Computed values

Task: estimate the DFT (PBEsol) result for polar orthorhombic (Pca21) ZrO2 with Al on 6.25% of the cation sites and compensating vacancies on 1.56% of the O sites (clamped to the polar phase's (001) plane at -3% biaxial strain, in its own lowest orientation, one quasi-random Zr30Al2O63 cell) (remark: not checked against measurements).
Answer: relative energy (polar Pca2_1 film = 0) -52.4 meV per formula unit

Task: estimate the DFT (PBEsol) result for atomic O_ads on the (0001) face of Ru (ruthenium metal) (P6<sub>3</sub>/mmc, #194) (O coordinated to 1 edge Ru at the A step (close-packed, square microfacet) of the unreconstructed stepped (01-19) surface, 10.5 Å mean terrace width, A/B steps alternating, 1 O every 8.1 Å along the step) (remark: not checked against measurements; on a coarse k-mesh; may be a saddle).
Answer: site energy referenced to the most favourable position at the step 0.81 eV

Q: What does HISS give for V_O defect in amorphous InGaZnO<sub>4</sub> generated with a cooling rate of 270 K/ps (E<sub>F</sub> at CBM, ½O<sub>2</sub> as reference state, 168-atom structure no. 8) (remark: a learned potential made the glass; not checked against measurements)?
A: The E<sub>f</sub> at the most stable site (q = 0) is 2.93 eV.

Q: What does a collision-limit estimate on ωB97M(2)//PBE0-D3(BJ) give for the gas-phase reaction SiEt(OMe)3 → SiEt(OMe)2 + OMe (remark: not checked against measurements)?
A: The upper-bound log10 k(p→∞) at 200 °C, with k in s⁻¹ is -37.0, the upper-bound log10 k(p→∞) at 300 °C, with k in s⁻¹ is -27.2 and the upper-bound log10 k(p→∞) at 400 °C, with k in s⁻¹ is -20.2.

Q: What does harmonic transition-state theory on optB88-vdW//rev-vdW-DF2 give for the bond scission of adsorbed CH<sub>3</sub>CCH that gives CH<sub>3</sub>C* and CH* on Si-terminated C54-type TiSi<sub>2</sub>(111) (remark: the same calculation in rev-vdW-DF2 missed its lab check on barriers)?
A: The base-10 logarithm of the forward reaction rate constant in s⁻¹ at 200 °C is -0.5, the base-10 logarithm of the forward reaction rate constant in s⁻¹ at 300 °C is 1.9, the base-10 logarithm of the forward reaction rate constant in s⁻¹ at 400 °C is 3.5, the 300 °C reverse rate constant per site at unit coverages, log10(k/s⁻¹) is 5.9 and the log10 γ at 300 °C, γ = reaction probability per gas-surface collision is 0.0.

Q: What does DD-PBE0 on HSE06 geometries give for N incorporated on the O sublattice in baddeleyite (zirconium oxide) (charge +2, spin 1/2, on the O site with 3 Zr at a mean 2.09 Å, about C1 symmetry, nucleus: Zr with 7 O at 2.07 to 2.30 Å, 3.13 Å from the atom with the most spin) (remark: the isotropic part lacks core polarization)?
A: The Zr-91 spin-dipolar hyperfine constant A<sub>dip</sub> (A∥ = A<sub>iso</sub> + 2A_dip) is -1.91 MHz.

Task: estimate the RPBE//r²SCAN+rVV10 result for the reaction GaI* + 2 F* → Ga vacancy + GaF2I(g) at a top Ga atom (originally bonded to 5 F) on five-coordinate site of GaF<sub>3</sub>(01-12) (periodic surface cell, 2.01 nm² in area) (remark: not checked against measurements; a state may be metastable).
Answer: energy to desorb the etch product 1.71 eV

Q: What does RPBE ΔSCF on r²SCAN+rVV10 geometries give for a surface W atom (bonded to H and 10 W; level with the adsorbate-free surface's top heavy atom; one of 2 alike) beside the adsorbed product of the step SiH4 → SiH3* + H* on adsorbate-free W (110) facet (areal coverage of 0.88 per square nanometer) (remark: its lab check passed, but had no case like this; the product may have lower forms)?
A: The BE(W 4f7/2) relative to the Fermi edge with single-line experimental calibration is 31.22 eV and the XPS chemical shift of W 4f7/2 from the substrate component is -0.17 eV.

Task: estimate the DFT (r2SCAN) result for layered hexagonal (held flat) ZnO with Li on 8.33% of the cation sites and Ga on 8.33% of the cation sites (stress-free, one quasi-random Zn40Li4Ga4O48 cell) (remark: not checked against measurements).
Answer: unit-cell dimension a 3.407 Å and c 4.438 Å

Q: What does optB88-vdW//rev-vdW-DF2 give for NH<sub>3</sub>* → NH<sub>2</sub>* + H* on ethylbenzene-precovered Mo(110) (1.7 molecules/nm²) (1.75 nm² cell, PhEt: ethylbenzene) (remark: not checked against measurements; the search may have missed a lower arrangement of the layer)?
A: The energy of reaction with all species adsorbed separately is -0.95 eV.

Task: estimate the ωB97X-D3(BJ) result for gaseous TaF2(OH)⁺ (doublet, cation of: difluoro(hydroxo)tantalum).
Answer: Ta–F distance (center to ligand) 1.822 Å, Ta–O separation 1.804 Å, θ(F–Ta–F) 122 degrees and ∠F–Ta–O 119 degrees

Q: What does DFT (r2SCAN) give for an In atom (bonded to 6 O at 2.11 to 2.44 Å) (the lower in coupling of 2 such) in amorphous 2:1:1 indium-gallium-zinc oxide (defect-free quenched configuration #4) (remark: such values missed their lab check, which had only other elements; a learned potential made the glass)?
A: The nuclear quadrupole interaction constant C_Q(¹¹⁵In) is -156 MHz and the electric field gradient asymmetry parameter is 0.78.

Q: What does DD-RSH-CAM give for interstitial Cr in Pb2ZrTiO6 (R3m) (remark: a lower state may be missing; less sure for a partly filled d or f shell; this method missed its lab check)?
A: The (+4/+3) transition level above the valence band is 0.33 eV, the (+4/+3) transition level below the conduction band is 4.06 eV, the (+3/+2) triple donor level above the valence band is 2.25 eV and the (+3/+2) triple donor level below the conduction band is 2.14 eV.

Q: What does HSE06 ΔSCF on r²SCAN+rVV10 geometries give for a C atom (in C3H9Si; bonded to 3 H and Si; one of 2 alike) of the adsorbed product of the step SiMe3(NMe2) → SiMe3* + NMe2* on bare, unpassivated (10-10) AlN (areal coverage of 1.08 per square nanometer) (remark: not checked against measurements; the product may have lower forms)?
A: The C 1s core-level shift relative to C bonded to 3 H and one Si in gas-phase SiMe3(NMe2) is -1.04 eV.

Task: estimate the r²SCAN+rVV10 result for the etch step (*O)3SnF + HF(g) → (*O)2SnF2···*OH (HF adding across the Sn-O back bond; Sn in place of the reacting Si atom) on α-cristobalite SiO2(101) with 4.9 single silanols per nm² (1.63 nm² cell).
Answer: change in outward dipole moment per cell from the initial surface to the adsorbed products -0.17 e Å

Task: estimate the DFT (r2SCAN) result for ZrB2 (P6/mmm) (AlB2-type structure, in shear on (11-20) along [0001], other stresses relaxed).
Answer: modulus of rigidity at low strain 257 GPa

Q: What does rev-vdW-DF2 give for Mo(C<sub>6</sub>H<sub>6</sub>)(NH<sub>2</sub>) adsorbed on the Mo/N-terminated (001) surface of β-Mo<sub>2</sub>N (remark: this method missed its lab check)?
A: The E<sub>f</sub> (vs. Mo(s), CH<sub>4</sub>(g), NH<sub>3</sub>(g), H<sub>2</sub>(g)) is 4.62 eV.

Task: estimate the LC-ωPBE-D3(BJ)/SMD//B3LYP-D4 result for cleavage by OH⁻ in water of the Si–N bond of a corner Si(OH)-NH unit in the silicon nitride cage cluster Si<sub>4</sub>(NH)<sub>6</sub> with its remaining corners capped by H (microsolvated by 3 extra waters, 1 mol/L etchant, associative route) (remark: this method missed its lab check; ωB97M-V's Si-N barriers are far below those from measured etch rates).
Answer: Δ‡G at 25 °C (greatest increase from the reactants or any preceding local minimum) 58.3 kJ/mol and base-10 logarithm of the per-bond Eyring rate in s⁻¹ at 25 °C and an etchant concentration of 1 mol L⁻¹ 2.6

Task: estimate the RPBE ΔSCF on r²SCAN+rVV10 geometries result for a surface Ir atom (bonded to O and 9 Ir, and to B of the adsorbate; 1.1 Å below the adsorbate-free surface's top heavy atom) beside intact adsorbed BH3 on Ir(111) surface with a 1/4 ML (2×2) oxygen overlayer in fcc hollow sites (areal coverage of 0.98 per square nanometer) (remark: its lab check passed, but had no case like this; at best metastable, as a reacted form is lower).
Answer: BE(Ir 4f7/2) relative to the Fermi edge with single-line experimental calibration 60.87 eV and XPS chemical shift of Ir 4f7/2 from the substrate component 0.06 eV

Task: estimate the DFT (r2SCAN) result for an O atom (bonded to 4 In; 3.33 Å from the defect) at interstitial H (charge +1; as a hydroxyl; nearest metals In at 2.6 Å, In at 2.7 Å, In at 2.8 Å, Ga at 3.0 Å and In at 3.2 Å) in amorphous 10:1:1 indium-gallium-zinc oxide (remark: not checked against measurements; a learned potential made the glass; without the cell's charged background, about 0.2 eV higher per unit of positive charge; with the core hole its sign may differ).
Answer: initial-state oxygen 1s core-electron binding energy minus its mean value in the film without defects 0.13 eV and initial-state chemical shift of the O 1s XPS binding energy from the same atom's defect-free value 0.21 eV

Q: What does PBE0-D3(BJ) give for gaseous ScCl2(NCO)?
A: The Sc-Cl bond length (central atom to ligand) is 2.277 Å, the Sc-N bond length (central atom to ligand) is 1.963 Å, the q(Sc) of the central atom, IAO is 1.39 e and the central-atom Sc charge from Bader charge analysis is 2.05 e.

Task: estimate the HSE06 on r²SCAN geometries result for a Ga atom (bonded to 4 O at 1.77 to 1.93 Å) in amorphous gallium zinc oxide with an atomic Ga:Zn ratio of 1:5 (defect-free quenched configuration #2) (remark: such values missed their lab check; a learned potential made the glass; the sign means little, as η is near 1).
Answer: gallium-71 quadrupolar coupling C_Q 29.3 MHz

Task: estimate the DFT-LDA result for ferroelectric Pca21-phase HfO<sub>2</sub> with uncompensated V_O (1.56% of O sites) (Hf<sub>32</sub>O<sub>63</sub> supercell in its lowest-energy orientation, clamped to the +2% biaxially strained (111) plane of the polar phase) (remark: not checked against measurements).
Answer: relative energy (polar Pca2_1 film = 0) 0.0 meV per formula unit

Task: estimate the ωB97M-V//ωB97X-D3(BJ) result for the gas-phase dissociation ZrCl2(NMe2)⁻ → ZrCl2 + NMe2⁻ (remark: not checked against measurements).
Answer: 0 K dissociation energy 4.45 eV